Calculated properties

## Co3CuAl2 (P4mm)
PBEsol+SOC results
magnetic moment: 0.40 μB/atom

## tetragonal LiMnBr₄ (I-4)
AM05 results
magnetic moment: 0.00 μB/atom